AM05 gives a monoclinic ScNiAl4(110) slab (P2_1/m, No. 11) (slab thickness = 11.4 Å) a WF of 3.72 eV.
r²SCAN+SOC gives the (100) surface of LaCuZnGa2 (I-4m2) (4.3 Å film) a WF of 3.93 eV.
AM05 gives a trigonal Ni3AuInBi(11-20) slab (P3m1, No. 156) (slab thickness = 8.8 Å) a WF of 4.20 eV.
HSE06 gives the (001) surface of ZrMnGe (I4/mmm) (13.5 Å film) a WF of 3.29 eV.
r²SCAN gives the (110) surface of MnAu4Ag (P4/mmm) (9.5 Å film) (remark: not the ground state) a WF of 4.78 eV.
HSE06 predicts that a tetragonal Pt2Ni(001) slab (I4/mmm, No. 139) (slab thickness = 5.5 Å) (remark: doubtful: the cells may be in different spin or electronic states, so their differences needn't come from the stated change) has a WF of 5.53 eV.
r²SCAN+D4 predicts that the (10-11) surface of Ag2Cu3 (R-3m) (9.4 Å film) has a WF of 4.27 eV.
PBEsol predicts that a hexagonal Hf2Mn3Fe(10-10) slab (P6_3/mmc, No. 194) (slab thickness = 4.2 Å) has a WF of 3.84 eV.
r²SCAN+SOC gives the (11-20) surface of ZrNbW2N4 (P-6m2) (7.3 Å film) a WF of 4.00 eV.
r²SCAN gives an orthorhombic ScPd(001) slab (Cmcm, No. 63) (slab thickness = 8.9 Å) a WF of 3.84 eV.
HSE06 gives a tetragonal Ni4Si(110) slab (I4/m, No. 87) (slab thickness = 15.3 Å) a WF of 4.32 eV.
r²SCAN predicts that a (100)-oriented film of TiSiSb (thickness t ≈ 9 Å (ordered-cell indices), V substitution at the outermost Ti sites) (remark: doubtful) has a WF of 4.56 eV.
HSE06 gives an orthorhombic Ca3Ir2Zn3(001) slab (Cmcm, No. 63) (slab thickness = 7.4 Å) a WF of 3.77 eV.
HISS predicts that a tetragonal RuIr8(110) slab (I4/mmm, No. 139) (slab thickness = 11.5 Å) has a WF of 5.82 eV.
PBEsol gives a Cl(S) center (next to 3 W) in a sheet of TaW2SnS8 (1 in every 32 substituted) (remark: doubtful) a WF of 5.80 eV.
PBEsol predicts that a neutral Hf(Ti) center (next to 4 S and 2 Se) in a sheet of Hf3Ti2S4Se6 (cell size N_atoms = 30) has a WF of 5.39 eV.
HSE06 gives a neutral Se vacancy (next to 3 Ni) in a sheet of IrNi3Se8 (36-atom cell) (remark: doubtful) a WF of 5.64 eV.
PBEsol gives a monoclinic Nb2Al3(100) slab (C2/m, No. 12) (slab thickness = 6.9 Å) (remark: doubtful) a WF of 4.07 eV.
r²SCAN gives a (100)-oriented film of MnAu3 (t ≈ 8 Å, outermost Au atoms replaced with Ag) a WF of 4.31 eV.
HSE06 gives a (100) film of Ca2CuFeO3S (about 8 Å thick, with Co for the outermost Fe) a WF of 4.35 eV.
HSE06 predicts that a hexagonal Mg4IrRhGe2(11-20) slab (P-6m2, No. 187) (slab thickness = 10.7 Å) has a WF of 4.27 eV.
r²SCAN gives an orthorhombic TaNb2Mo3(010) slab (Cmmm, No. 65) (slab thickness = 6.9 Å) a WF of 4.75 eV.
HSE06 gives a B2 VRu(110) slab (Pm-3m, No. 221) (slab thickness = 12.6 Å) a WF of 4.59 eV.
HSE06 predicts that a monoclinic Cr2Ta2C3(001) slab (C2/m, No. 12) (slab thickness = 9.7 Å) (remark: doubtful) has a WF of 4.20 eV.
PBEsol gives a cubic Y2IrNi(110) slab (Fm-3m, No. 225) (slab thickness = 7.1 Å) a WF of 3.52 eV.
r²SCAN gives a tetragonal Ca5Au4Ge(110) slab (P4/mmm, No. 123) (slab thickness = 5.0 Å) a WF of 2.61 eV.
r²SCAN gives a tetragonal Sc5CoNi4(110) slab (P4/mmm, No. 123) (slab thickness = 6.6 Å) (remark: doubtful) a WF of 3.73 eV.
r²SCAN gives a (10-10) film of Sc3Ir2In3 (about 13 Å thick (on the ordered crystal's own axes)) a WF of 3.58 eV.
HISS gives a rhombohedral MgB(11-20) slab (R-3m, No. 166) (slab thickness = 9.4 Å) a WF of 4.02 eV.
HSEsol gives the (110) surface of Ta4NbMo5 (P4/mmm) (9.0 Å film) a WF of 4.77 eV.
LDA predicts that a cubic Ta3Al2C(001) slab (P4_132, No. 213) (slab thickness = 8.8 Å) has a WF of 3.97 eV.
LDA predicts that a monoclinic AgOF(010) slab (C2/m, No. 12) (slab thickness = 7.2 Å) (remark: doubtful: the cell's symmetry or starting geometry may have kept it from a lower structure) has a WF of 5.71 eV.